Calculated properties

r²SCAN+rVV10 run on uncovered Pt(111) surface, reaction BCl3 → BCl2* + Cl* (dissociative adsorption), in-plane supercell area 1.07 nm² (remark: its electronic state is in doubt) finished: TS bond length of the B–Cl bond that is cleaved = 2.46 Å, lower bound on ν‡ (imaginary mode, absolute value) = 170 1/cm